Relaxed structures from a DFT study of an ordered monolayer of the thiol C11H24OS (R-SH → RS* + H*, R = 11-hydroxyundecyl, H* on a surface anion) on bare rutile TiO2(110)

They can include metastable forms, forms that only their symmetry keeps from distorting, and reference structures, such as a clean host or a free molecule. Many lattices were held, and may come from another functional. Learned potentials proposed many of the starting structures, and made any amorphous part.

A slab (22 C, 52 H, 28 O, 2 S and 12 Ti atoms), relaxed in rev-vdW-DF2 with the first 18 atoms held:
116
Lattice="4.7614 3.4867 0 -3.8299 5.23 0 0 0 48" pbc="T T F"
H -3.136 5.734 1
H -0.756 7.477 1
H -0.01 4.998 1.433
H 2.371 6.741 1.433
O -1.346 6.812 1.391
O 1.035 8.555 1.391
O -1.915 2.615 2.001
O 0.466 4.358 2.001
Ti 0 0 3.27
Ti 2.381 1.743 3.27
O 0.441 1.895 3.27
Ti -0.725 3.487 3.27
O 2.821 3.639 3.27
O -1.89 5.078 3.27
Ti 1.656 5.23 3.27
O 0.491 6.821 3.27
O -1.915 2.615 4.538
O 0.466 4.358 4.538
O -3.814 5.23 5.315
O -1.426 6.972 5.304
Ti -0.226 7.854 6.482
O 0.033 2.452 6.57
Ti -1.901 2.615 6.559
O 2.424 4.202 6.575
O -1.466 4.503 6.561
Ti -2.545 6.157 6.587
O 0.921 6.251 6.563
Ti 0.478 4.358 6.696
O -3.799 5.203 7.858
O -1.442 6.963 7.876
O -1.916 2.627 8.562
O 0.458 4.378 8.58
Ti 0.941 8.697 9.645
O 0.419 1.851 9.914
Ti -0.772 3.447 9.944
O 2.88 3.642 9.944
Ti 1.709 5.273 9.92
Ti 2.371 1.745 9.994
O -1.906 5.083 10.02
O 0.505 6.837 9.992
O -1.898 2.595 11.105
O 0.519 4.293 11.191
H 1.016 3.689 11.835
H 0.106 0.845 12.338
S 2.247 2.001 12.367
C 0.985 0.844 13.013
H -2.408 5.06 13.016
H 1.125 6.152 13.066
S 1.692 5.452 14.077
H -0.086 2.171 14.343
C 0.557 1.275 14.419
H -0.521 4.52 14.424
H 3.694 3.347 14.646
H 1.455 1.585 14.986
C 0.142 5.182 15.008
H -0.359 6.154 15.129
C 4.604 3.656 15.194
H 1.43 7.997 15.233
H 0.952 3.598 16.239
C 0.44 4.569 16.37
C 4.237 4.081 16.615
H 3.518 4.922 16.578
H -1.521 3.697 16.664
H 2.76 2.534 16.947
H 1.143 5.223 16.92
H 0.38 0.987 17.123
C -0.829 4.374 17.201
H -1.356 5.342 17.295
C 3.657 2.942 17.452
H 0.559 7.343 17.49
H -0.024 2.848 18.506
C -0.54 3.822 18.595
H 2.551 4.178 18.84
C 3.289 3.355 18.876
H 2.267 6.452 18.96
H 0.171 4.497 19.112
H 1.836 1.788 19.219
H 4.186 3.771 19.377
C -1.786 3.656 19.46
H -2.312 4.626 19.538
C 2.73 2.21 19.72
H -0.357 6.62 19.761
H -0.949 2.161 20.776
C -1.472 3.133 20.859
C 2.361 2.629 21.143
H 1.616 3.447 21.103
H 1.346 5.762 21.261
H -0.755 3.82 21.352
H 0.91 1.068 21.511
H 3.255 3.056 21.638
C 2.062 6.452 21.75
H 1.535 7.421 21.842
C 1.812 1.486 21.998
H -1.275 5.897 22.028
H 2.946 4.958 23.029
C 2.406 5.918 23.139
C 1.472 1.923 23.424
H 0.723 2.735 23.4
H 0.468 5.049 23.497
H -1.646 3.119 23.637
H 0.021 0.368 23.819
H 2.375 2.336 23.909
C 1.191 5.696 24.035
H 0.666 6.657 24.203
C 0.939 0.788 24.278
H -2.142 5.207 24.348
H 2.155 4.144 25.181
C 1.54 5.044 25.372
H -0.408 4.108 25.471
O 0.641 1.301 25.592
H 2.164 5.716 25.988
H 0.252 0.589 26.134
C 0.306 4.608 26.162
H -0.212 5.481 26.593
H 0.822 2.868 26.85
O 0.624 3.742 27.247

A slab (22 C, 52 H, 28 O, 2 S and 12 Ti atoms), relaxed in rev-vdW-DF2 with the first 18 atoms held:
116
Lattice="-6.2106 3.4867 0 -4.7614 -3.4867 0 0 0 48" pbc="T T F"
H -10.278 0.504 1
H -7.898 2.247 1
H -7.152 -0.232 1.433
H -4.771 1.511 1.433
O -8.488 1.582 1.391
O -6.107 3.325 1.391
O -6.676 -0.872 2.001
O -4.296 0.872 2.001
Ti -2.381 -1.743 3.27
O -4.321 -1.591 3.27
O -9.032 -0.152 3.27
Ti -5.486 0 3.27
Ti 0 0 3.27
O -1.94 0.152 3.27
O -6.651 1.591 3.27
Ti -3.105 1.743 3.27
O -6.676 -0.872 4.538
O -4.296 0.872 4.538
O -10.94 -0.013 5.304
O -8.564 1.727 5.311
O -4.719 -1.039 6.549
Ti -9.732 0.872 6.475
Ti -6.664 -0.867 6.557
O -8.592 -0.729 6.585
O -2.336 0.708 6.554
O -6.223 1.008 6.576
Ti -7.285 2.673 6.61
Ti -4.263 0.84 6.674
O -8.585 1.747 7.86
O -6.199 3.476 7.882
O -6.631 -0.894 8.559
O -4.271 0.819 8.574
Ti -8.58 1.736 9.647
Ti -7.795 -1.753 9.883
O -8.99 -0.143 9.923
Ti -5.513 -0.069 9.946
O -1.949 0.099 9.963
O -6.674 1.565 9.985
O -4.257 -1.62 10.064
Ti -6.164 3.447 10.063
O -6.664 -0.908 11.082
O -4.306 0.915 11.202
H -4.762 1.563 11.829
S -6.137 3.145 12.421
H -7.051 -1.674 12.781
H -8.893 0.948 12.836
H -4.153 -1.522 12.878
C -3.722 -2.482 13.212
S -7.373 -1.73 14.095
H -5.542 -0.144 14.119
H -7.104 0.692 14.221
C -6.54 -0.182 14.584
C -3.753 -2.607 14.739
H -2.107 -1.213 15.013
H -9.443 -0.049 15.031
H -4.806 -2.712 15.061
H -3.694 -0.488 15.134
C -3.122 -1.386 15.417
C -6.439 -0.183 16.103
H -4.819 1.242 16.245
H -5.85 -1.06 16.423
H -6.421 1.964 16.367
H -7.449 -0.33 16.531
C -5.825 1.088 16.678
C -3.05 -1.457 16.945
H -1.44 -0.022 17.152
H -3.044 0.685 17.267
H -8.67 1.15 17.257
H -4.064 -1.622 17.359
C -2.449 -0.194 17.572
C -5.736 1.029 18.202
H -8.874 -1.048 18.422
H -5.149 0.141 18.498
H -5.713 3.164 18.535
H -6.749 0.863 18.617
C -5.127 2.277 18.834
C -2.359 -0.242 19.097
H -5.492 -2.312 19.304
H -7.091 -1.584 19.416
H -1.77 -1.124 19.407
H -3.37 -0.399 19.523
C -6.507 -2.472 19.718
C -5.053 2.198 20.359
H -8.186 0.112 20.61
H -4.473 1.303 20.647
H -9.783 0.843 20.73
H -6.071 2.032 20.763
C -9.202 -0.052 21.017
C -6.426 -2.536 21.241
H -4.796 -1.126 21.475
H -1.084 0.061 21.544
H -6.396 -0.4 21.606
H -2.678 0.794 21.658
C -5.811 -1.294 21.885
C -9.132 -0.156 22.543
H -8.559 -1.06 22.818
H -7.495 1.229 22.827
H -10.152 -0.325 22.939
H -2.874 -1.516 22.975
C -8.511 1.064 23.233
C -5.735 -1.412 23.404
H -5.141 -2.301 23.68
H -4.11 -0.007 23.699
H -6.746 -1.586 23.815
H -5.728 0.702 23.856
C -5.128 -0.198 24.083
C -8.429 0.905 24.757
H -7.9 -0.034 25
H -6.725 2.224 25.024
H -9.446 0.805 25.181
O -5.083 -0.389 25.505
O -2.299 -0.263 25.468
C -7.704 2.02 25.496
H -1.755 0.5 25.745
H -4.132 -0.334 25.757
H -7.518 1.719 26.542

A slab (22 C, 52 H, 28 O, 2 S and 12 Ti atoms), relaxed in rev-vdW-DF2 with the first 18 atoms held:
116
Lattice="4.7614 3.4867 0 -3.8299 5.23 0 0 0 48" pbc="T T F"
H -3.136 5.734 1
H -0.756 7.477 1
H -0.01 4.998 1.433
H 2.371 6.741 1.433
O -1.346 6.812 1.391
O 1.035 8.555 1.391
O -1.915 2.615 2.001
O 0.466 4.358 2.001
Ti 0 0 3.27
Ti 2.381 1.743 3.27
O 0.441 1.895 3.27
Ti -0.725 3.487 3.27
O 2.821 3.639 3.27
O -1.89 5.078 3.27
Ti 1.656 5.23 3.27
O 0.491 6.821 3.27
O -1.915 2.615 4.538
O 0.466 4.358 4.538
O -3.799 5.205 5.329
O -1.427 6.958 5.33
Ti -1.9 2.605 6.51
Ti 0.495 4.33 6.509
O 0.038 2.436 6.556
O 2.438 4.194 6.553
O -1.442 4.498 6.576
Ti -2.613 6.083 6.567
O 0.92 6.228 6.574
Ti -0.232 7.827 6.57
O -3.804 5.208 7.903
O -1.432 6.965 7.905
O -1.914 2.622 8.541
O 0.527 4.291 8.54
Ti 2.371 1.769 9.848
Ti -0.697 3.461 9.765
Ti -3.764 5.156 9.846
Ti 1.683 5.205 9.764
O 0.453 1.884 9.926
O 2.841 3.633 9.932
O -1.845 5.042 9.916
O 0.528 6.778 9.919
O -1.832 2.522 11.134
O 0.429 4.411 11.13
H -1.368 1.918 11.759
H -0.03 5.022 11.753
S 4.724 3.531 12.393
S -1.355 6.888 12.408
H 1.753 3.9 12.762
H 1.661 6.537 12.837
H 0.492 2.727 13.215
H -1.861 4.273 13.203
C 1.563 2.972 13.31
C -2.925 4.014 13.328
C 1.95 3.169 14.767
H 2.997 3.513 14.816
C 1.481 7.399 14.805
H 0.551 6.814 14.911
H 1.332 4.013 15.137
H 2.958 5.824 15.08
H -3.479 4.908 15.233
H -1.527 6.333 15.292
C -2.158 3.245 15.607
H 0.687 1.695 15.716
C 1.757 1.978 15.695
H -1.287 3.929 15.655
H 1.343 5.609 16.954
C 2.149 6.368 17.018
C 2.241 2.284 17.11
H 3.275 2.678 17.058
H -1.036 1.468 17.481
H 1.628 3.103 17.537
H 1.686 7.257 17.488
H -0.988 5.506 17.64
C -1.505 2.363 17.932
H -0.705 3.126 18.008
H -2.64 5.917 18.129
C -1.611 6.32 18.061
H 1.963 4.728 19.251
C 2.739 5.515 19.329
H -0.088 7.103 19.374
C -1.108 6.679 19.456
H 2.226 6.404 19.745
H -0.441 0.67 19.919
H 2.09 2.26 19.87
H -0.42 4.716 20.054
C -0.946 1.573 20.312
H -0.165 2.355 20.393
C -1.084 5.513 20.442
H -2.094 5.066 20.515
H 2.46 3.983 21.595
C 3.238 4.766 21.693
H 0.39 6.408 21.734
C -0.612 5.944 21.828
H 2.711 5.668 22.062
H -1.281 6.741 22.205
H -3.774 5.188 22.373
H 0.096 4.002 22.465
C -0.509 0.834 22.747
H 0.236 1.637 22.913
C -0.536 4.82 22.861
H -1.543 4.386 23.019
H 2.829 3.147 23.853
H 1.036 5.765 23.988
C 3.547 3.964 24.053
C 0.044 5.317 24.186
H 2.949 4.827 24.396
H -0.586 6.125 24.601
H 0.72 3.348 24.805
H 1.314 7.962 24.862
C 4.447 3.52 25.198
C 0.223 4.231 25.239
H 0.3 0.882 25.564
H -0.758 3.9 25.634
O 3.691 2.94 26.272
O 1.081 4.65 26.317
H 2.945 3.543 26.487
H 0.725 5.48 26.695

A slab (22 C, 54 H, 41 O, 2 S and 18 Ti atoms), relaxed in rev-vdW-DF2 with the first 27 atoms held:
137
Lattice="-8.5913 1.7433 0 1.4492 -6.9734 0 0 0 48" pbc="T T F"
H -6.449 -4.726 1
H -4.068 -2.983 1
H -1.687 -1.239 1
H -3.322 -5.462 1.433
H -0.941 -3.719 1.433
O -4.658 -3.648 1.391
O -2.277 -1.905 1.391
H -7.152 -0.232 1.433
O -8.488 1.582 1.391
O -0.466 -4.358 2.001
O -6.676 -0.872 2.001
O -4.296 0.872 2.001
O -5.202 -5.382 3.27
Ti -1.656 -5.23 3.27
O -2.821 -3.639 3.27
Ti -4.761 -3.487 3.27
Ti 0.725 -3.487 3.27
O -6.701 -3.335 3.27
O -0.441 -1.895 3.27
Ti -2.381 -1.743 3.27
O -4.321 -1.591 3.27
Ti -5.486 0 3.27
Ti 0 0 3.27
O -1.94 0.152 3.27
O -0.466 -4.358 4.538
O -6.676 -0.872 4.538
O -4.296 0.872 4.538
O -7.139 -5.23 5.297
O -4.728 -3.471 5.313
O -2.386 -1.754 5.323
Ti -5.917 -4.348 6.414
O -0.011 -2.458 6.543
Ti -1.233 -0.909 6.524
O -6.231 1.026 6.545
O -0.885 -6.253 6.577
Ti -0.456 -4.356 6.609
O -2.403 -4.205 6.566
O -7.104 -2.774 6.574
O -4.73 -1.034 6.584
Ti -6.666 -0.87 6.611
Ti -2.842 -6.093 6.686
Ti -3.529 -2.59 6.657
O -8.544 1.713 7.82
O -4.762 -3.504 7.897
O -2.349 -1.746 7.886
O -0.489 -4.306 8.549
O -2.874 -6.076 8.566
O -6.673 -0.835 8.564
Ti -7.143 -5.214 9.591
Ti -4.753 -3.478 9.767
Ti -1.592 -5.151 9.896
O -6.725 -3.359 9.872
Ti -5.558 -0.022 9.923
O -1.895 0.186 9.869
O -5.225 -5.353 10.031
O -2.862 -3.639 9.987
O -0.439 -1.837 10.014
Ti -7.863 -1.734 10.008
O -4.301 -1.591 9.964
Ti -2.366 -1.707 10.051
O -0.456 -4.374 11.107
O -6.648 -0.89 11.12
O -4.238 0.836 11.185
H -3.733 0.238 11.806
H -0.046 -1.289 12.345
H -6.565 -3.486 12.388
S -2.471 -1.533 12.43
S -5.24 -3.224 12.516
H -4.898 -5.618 12.686
H -2.678 -4.552 13.199
C -0.787 -1.388 13.155
C -4.815 -4.778 13.392
H -0.573 -3.515 13.366
H -6.911 -0.77 13.829
H -0.773 -0.466 13.763
C -3.421 -4.711 13.998
C -0.474 -2.622 14.006
H -4.668 0.106 14.096
H -5.574 -4.899 14.181
H -0.955 -5.917 14.57
C -7.668 -0.858 14.63
H -3.351 -3.838 14.674
C -3.105 -5.994 14.767
H -7.491 -3.005 14.81
H -1.236 -2.713 14.801
H -5.228 -2.036 15.324
H -7.555 0.035 15.276
C -1.706 -6.01 15.378
C -7.384 -2.113 15.459
H -2.999 -1.185 15.543
H -5.302 0.845 15.572
H -1.576 -5.118 16.022
C -6.001 -2.128 16.11
H -0.721 -0.273 16.107
H 0.433 -3.962 16.244
C -2.887 -0.299 16.198
H -5.834 -4.278 16.302
H -5.892 -1.232 16.752
C -5.738 -3.381 16.946
H -3.579 -3.296 16.865
C -1.518 -0.331 16.874
H -3.672 -0.396 16.973
H -1.41 -2.479 17.113
H 0.052 -6.397 17.497
C -4.371 -3.405 17.629
H -6.531 -3.483 17.711
C -1.298 -1.574 17.741
H -7.734 0.229 17.672
H -4.274 -5.557 17.78
H -1.966 -4.712 18.301
H -4.278 -2.528 18.298
C -4.128 -4.678 18.438
C 0.061 -1.609 18.435
H -2.1 -1.637 18.5
H 0.171 -3.766 18.621
H -6.135 -1.037 19.039
C -2.745 -4.772 19.084
H -8.429 1.019 19.091
H -4.896 -4.758 19.23
H -4.272 0.051 19.208
C 0.313 -2.874 19.262
H -0.436 -6.296 19.695
H -2.591 -3.905 19.752
C -2.588 -6.07 19.876
C -6.87 -1.151 19.854
H -6.656 -3.306 19.991
H -0.44 -2.944 20.068
C -1.218 -6.322 20.482
H -6.744 -0.274 20.516
C -6.521 -2.416 20.627
H -3.073 -1.275 20.641
H -4.787 0.879 20.686
O -5.135 -2.45 21.031
H -0.963 -5.551 21.229
O -2.621 -0.602 21.189
H -7.18 -2.539 21.508
H -4.994 -1.775 21.722

A slab (22 C, 54 H, 41 O, 2 S and 18 Ti atoms), relaxed in rev-vdW-DF2 with the first 27 atoms held:
137
Lattice="7.142 5.2301 0 -3.8299 5.23 0 0 0 48" pbc="T T F"
H -3.136 5.734 1
H -0.756 7.477 1
H 1.625 9.221 1
H -0.01 4.998 1.433
H 2.371 6.741 1.433
O -1.346 6.812 1.391
H 4.751 8.485 1.433
O 1.035 8.555 1.391
O 3.415 10.299 1.391
O -1.915 2.615 2.001
O 0.466 4.358 2.001
O 2.846 6.102 2.001
Ti 0 0 3.27
Ti 2.381 1.743 3.27
O 0.441 1.895 3.27
Ti -0.725 3.487 3.27
Ti 4.761 3.487 3.27
O 2.821 3.639 3.27
O -1.89 5.078 3.27
Ti 1.656 5.23 3.27
O 5.202 5.382 3.27
O 0.491 6.821 3.27
Ti 4.037 6.973 3.27
O 2.871 8.565 3.27
O -1.915 2.615 4.538
O 0.466 4.358 4.538
O 2.846 6.102 4.538
O -1.417 6.95 5.292
O 0.982 8.71 5.307
O 3.324 10.426 5.307
O 0.039 2.447 6.537
O 2.424 4.192 6.524
O 4.809 5.939 6.542
Ti -2.666 6.049 6.459
Ti -0.174 7.865 6.465
Ti -1.897 2.602 6.584
Ti 0.491 4.338 6.596
O -1.45 4.496 6.576
Ti 2.875 6.076 6.583
O 0.931 6.237 6.58
O 3.304 7.973 6.585
Ti 2.146 9.572 6.741
O 2.388 1.764 7.81
O 4.753 3.484 7.886
O -3.794 5.229 7.882
O 0.518 4.308 8.545
O 2.915 6.032 8.568
O 5.241 7.792 8.56
Ti -1.414 6.938 9.573
O -1.837 5.075 9.836
O 0.488 6.762 9.832
Ti 4.066 6.94 9.767
O 0.482 1.893 9.877
Ti -0.622 3.465 9.926
Ti 1.616 5.171 9.926
O 2.882 8.526 9.939
O 2.85 3.576 10.005
Ti -3.769 5.202 10.009
O 5.265 5.384 10.03
Ti 0.938 8.691 10.032
O 0.47 4.351 11.098
O -1.932 2.645 11.17
O 2.836 6.105 11.178
H -2.384 3.281 11.799
H 2.332 6.692 11.814
S -3.12 5.295 12.324
H 2.473 3.359 12.391
S 1.069 8.381 12.383
H 5.558 5.921 12.667
C 3.237 3.269 13.176
H -0.176 2.714 13.309
C 6.429 5.842 13.331
H 3.572 5.361 13.516
H 3.057 2.329 13.725
H 1.122 4.995 13.906
C -0.467 1.938 14.04
C 3.225 4.49 14.097
H 6.218 5.043 14.059
H 4.583 7.726 14.052
C 1.865 4.831 14.711
H 0.375 1.836 14.751
C 5.405 7.593 14.783
H 3.965 4.342 14.906
H -1.296 4.473 14.929
H 2.317 6.93 14.955
H 1.49 3.982 15.312
H 5.081 6.771 15.451
C -1.586 3.642 15.599
C 1.976 6.085 15.585
H -0.112 6.662 15.559
H 3.454 9.368 15.619
H -0.757 3.521 16.325
C -2.865 4.012 16.348
H 2.773 5.928 16.34
C 0.69 6.49 16.303
H 1.253 8.567 16.544
H -2.399 6.114 16.551
H 0.336 5.653 16.934
H 3.974 8.397 16.996
H 2.632 3.169 17.089
C -2.734 5.277 17.193
H 6.153 5.848 17.153
C 0.861 7.74 17.168
C -0.195 0.441 17.906
C 3.403 2.961 17.857
H -1.932 5.134 17.943
H 1.639 7.551 17.933
H 3.952 5.036 18.135
H 0.304 2.529 18.162
H -0.828 7.357 18.464
H 2.762 10.053 18.522
C 3.577 4.193 18.746
H 1.494 4.763 18.677
C -0.042 1.682 18.785
H 5.004 7.436 18.752
C 2.28 4.609 19.442
H 0.753 1.501 19.534
C -1.333 2.079 19.501
H 4.355 3.99 19.507
H -0.851 4.185 19.659
H 2.778 6.71 19.658
H 1.924 3.775 20.076
H 0.318 6.4 20.131
H 5.485 6.48 20.158
H 3.848 9.112 20.211
C -1.195 3.366 20.316
C 2.412 5.878 20.287
C 1.093 6.288 20.915
C -2.495 3.789 20.972
H -0.419 3.242 21.094
H 3.165 5.73 21.082
O -2.277 5.061 21.623
H 0.737 5.512 21.618
O 1.284 7.54 21.607
H 4.313 8.264 21.708
H -3.096 5.3 22.094
H 0.452 7.753 22.067

A slab (22 C, 54 H, 41 O, 2 S and 18 Ti atoms), relaxed in rev-vdW-DF2 with the first 27 atoms held:
137
Lattice="-8.5913 1.7433 0 1.4492 -6.9734 0 0 0 48" pbc="T T F"
H -6.449 -4.726 1
H -4.068 -2.983 1
H -1.687 -1.239 1
H -3.322 -5.462 1.433
H -0.941 -3.719 1.433
O -4.658 -3.648 1.391
O -2.277 -1.905 1.391
H -7.152 -0.232 1.433
O -8.488 1.582 1.391
O -0.466 -4.358 2.001
O -6.676 -0.872 2.001
O -4.296 0.872 2.001
O -5.202 -5.382 3.27
Ti -1.656 -5.23 3.27
O -2.821 -3.639 3.27
Ti -4.761 -3.487 3.27
Ti 0.725 -3.487 3.27
O -6.701 -3.335 3.27
O -0.441 -1.895 3.27
Ti -2.381 -1.743 3.27
O -4.321 -1.591 3.27
Ti -5.486 0 3.27
Ti 0 0 3.27
O -1.94 0.152 3.27
O -0.466 -4.358 4.538
O -6.676 -0.872 4.538
O -4.296 0.872 4.538
O -4.728 -3.47 5.312
O -2.378 -1.757 5.32
O -8.583 1.735 5.297
Ti -5.914 -4.356 6.411
Ti -1.229 -0.915 6.53
O -6.231 1.024 6.546
O -0.889 -6.259 6.568
Ti -0.455 -4.367 6.602
O -2.396 -4.205 6.559
O -7.101 -2.779 6.565
O -0.011 -2.463 6.556
O -4.722 -1.032 6.58
Ti -6.664 -0.88 6.609
Ti -2.843 -6.09 6.682
Ti -3.527 -2.586 6.652
O -7.108 -5.233 7.819
O -4.738 -3.518 7.9
O -2.354 -1.746 7.884
O -0.496 -4.347 8.549
O -6.655 -0.859 8.544
O -2.869 -6.053 8.57
Ti -8.582 1.738 9.594
Ti -4.765 -3.486 9.761
Ti -1.586 -5.155 9.912
O -6.705 -3.366 9.877
O -0.411 -1.867 9.886
O -4.313 -1.603 9.933
Ti -5.543 -0.044 9.906
O -1.907 0.165 9.897
O -5.224 -5.369 9.991
Ti -7.864 -1.729 9.989
O -2.841 -3.609 10.095
Ti -2.361 -1.711 10.06
O -0.436 -4.377 11.106
O -6.651 -0.889 11.105
O -4.259 0.825 11.19
H -3.805 0.196 11.819
H -6.523 -3.095 12.394
S -2.121 -1.174 12.381
H -7.044 1.185 12.457
S -5.212 -3.38 12.568
H -2.283 -3.56 12.677
C -5.432 -5.07 13.275
H 0.097 -2.888 13.265
C -2.061 -2.723 13.353
H -3.308 -5.383 13.456
H -6.34 -5.033 13.898
H -5.899 -0.615 13.902
H -0.826 -5.097 13.96
C -0.706 -2.942 14.021
C -4.203 -5.443 14.097
H -2.863 -2.667 14.107
C -0.68 -4.304 14.72
C -5.738 0.129 14.705
H -7.117 -2.781 14.819
H -0.515 -2.133 14.752
H -3.605 -0.21 14.788
H -4.062 -4.7 14.904
H 0.411 -6.742 15.426
H -1.542 -4.378 15.412
H -6.618 0.065 15.373
C 0.603 -4.588 15.498
H -4.724 -2.366 15.475
C -4.467 -0.218 15.484
C 0.579 -5.953 16.187
C -4.52 -1.562 16.209
H -4.264 0.583 16.224
H -5.871 -4.508 16.3
H 0.759 -3.796 16.258
H -2.376 -1.866 16.274
H -0.298 -6.003 16.862
H -5.378 -1.571 16.909
C -6.744 -4.52 16.98
H -3.478 -4.025 17
C -3.233 -1.876 16.975
H 0.142 -1.438 16.998
H -6.559 -3.705 17.708
H -1.128 -3.536 17.75
C -3.267 -3.21 17.72
H -3.03 -1.06 17.697
C -8.244 1.119 17.722
H -6.109 0.779 17.78
H -4.107 -3.213 18.438
H -0.503 -0.623 18.428
H -2.31 -5.661 18.512
C -1.971 -3.525 18.467
C -6.96 0.804 18.488
H -7.308 -1.33 18.56
H 0.103 -5.285 19.1
H -5.296 -5.348 19.197
C -2.02 -4.857 19.217
H -1.753 -2.712 19.186
H -4.897 -0.936 19.161
C -7.022 -0.517 19.256
C -0.687 -5.226 19.871
C -5.694 -0.88 19.925
H -2.521 -0.388 19.942
H -2.818 -4.808 19.981
H -6.08 -3.015 19.995
H -7.826 -0.456 20.012
H -0.387 -4.425 20.574
H -5.404 -0.076 20.629
C -2.183 0.419 20.614
C -5.74 -2.209 20.667
O -4.452 -2.643 21.142
O -0.898 -0.012 21.094
H -6.462 -2.149 21.508
H -2.909 0.48 21.452
H 0.946 -6.258 21.61
H -4.055 -1.919 21.66

A slab (22 C, 54 H, 41 O, 2 S and 18 Ti atoms), relaxed in rev-vdW-DF2 with the first 27 atoms held:
137
Lattice="7.142 5.2301 0 -3.8299 5.23 0 0 0 48" pbc="T T F"
H -3.136 5.734 1
H -0.756 7.477 1
H 1.625 9.221 1
H -0.01 4.998 1.433
H 2.371 6.741 1.433
O -1.346 6.812 1.391
H 4.751 8.485 1.433
O 1.035 8.555 1.391
O 3.415 10.299 1.391
O -1.915 2.615 2.001
O 0.466 4.358 2.001
O 2.846 6.102 2.001
Ti 0 0 3.27
Ti 2.381 1.743 3.27
O 0.441 1.895 3.27
Ti -0.725 3.487 3.27
Ti 4.761 3.487 3.27
O 2.821 3.639 3.27
O -1.89 5.078 3.27
Ti 1.656 5.23 3.27
O 5.202 5.382 3.27
O 0.491 6.821 3.27
Ti 4.037 6.973 3.27
O 2.871 8.565 3.27
O -1.915 2.615 4.538
O 0.466 4.358 4.538
O 2.846 6.102 4.538
O -3.801 5.249 5.32
O -1.46 6.962 5.312
O 0.947 8.727 5.294
Ti -0.267 7.838 6.41
Ti 6.015 4.407 6.522
O 0.905 6.254 6.54
O 3.292 8.001 6.536
O 0.04 2.463 6.586
O 2.423 4.204 6.575
Ti 0.474 4.358 6.613
O -1.46 4.52 6.564
O 4.789 5.94 6.58
Ti 2.846 6.116 6.605
Ti -1.91 2.622 6.686
Ti -2.658 6.079 6.656
O 0.965 8.672 7.816
O -1.419 6.977 7.896
O 3.32 10.441 7.883
O 2.812 6.166 8.547
O -1.937 2.662 8.567
O 0.451 4.382 8.559
Ti 4.762 3.503 9.587
Ti 2.375 1.773 9.764
Ti -0.668 3.566 9.916
O 2.863 3.672 9.854
O 5.168 5.362 9.871
Ti 3.967 6.935 9.9
O 0.445 1.89 9.953
O -1.88 5.119 10.003
Ti 1.649 5.262 10.003
O 0.478 6.885 10.025
O 2.846 8.595 10.017
Ti 7.128 5.234 10.059
O 0.492 4.34 11.107
O 2.877 6.091 11.113
O 5.255 7.8 11.183
H 5.677 7.137 11.801
H 2.17 8.404 12.313
H 2.95 3.48 12.366
S 6.954 5.412 12.435
S 2.273 2.311 12.494
H 0.615 6.483 12.702
H -1.044 4.663 13.104
C 2.454 9.078 13.137
C -0.234 6.641 13.383
H 4.429 8.285 13.426
H 5.38 4.107 13.715
H 2.806 6.385 13.7
C -0.743 5.319 13.937
C 3.508 8.403 14.019
H 1.247 4.513 14.154
H 0.088 7.306 14.202
H -0.329 2.607 14.469
H -1.644 5.493 14.551
C 3.072 7.037 14.553
C 0.339 4.638 14.771
H 5.069 6.232 14.771
H 3.762 9.071 14.862
H 3.437 4.334 15.134
H 2.158 7.147 15.167
C -0.087 3.278 15.315
C 4.159 6.358 15.389
H 1.912 2.512 15.584
H 0.625 5.299 15.613
H 0.316 0.594 15.913
H -1.018 3.391 15.903
C 3.731 5.008 15.963
C 0.988 2.626 16.182
H 4.454 7.026 16.221
H 1.885 9.405 16.214
H 2.814 5.145 16.568
H 0.244 7.531 16.613
C 0.581 1.27 16.749
C 4.802 4.333 16.819
H 1.252 3.308 17.014
H -1.243 5.732 17.011
H -0.343 1.381 17.345
H 4.301 9.049 17.336
C 0.528 8.232 17.423
H 5.103 5.01 17.641
C -2.166 5.847 17.61
H 2.52 7.45 17.701
H 3.44 3.159 18.019
H 0.929 5.54 18.13
C -2.582 4.492 18.177
C 1.602 7.597 18.302
H -1.9 6.529 18.441
H -0.569 3.729 18.468
H 4.964 7.04 18.6
H 3.637 9.839 18.772
C 1.204 6.258 18.925
C -1.513 3.813 19.039
H 3.242 5.584 19.133
H 1.87 8.308 19.104
H 0.298 6.39 19.547
C 5.185 7.652 19.494
H 1.865 3.575 19.674
C 2.344 5.692 19.767
H 0.064 1.733 19.862
H -1.292 4.447 19.919
H 4.24 7.745 20.054
C -0.931 1.669 20.337
C 2.09 4.355 20.429
O 5.947 5.492 20.445
H 2.602 6.417 20.56
H 5.052 5.324 20.807
O 3.306 4.028 21.14
H 1.235 4.409 21.131
H -0.846 2.132 21.342
H 3.198 3.175 21.598
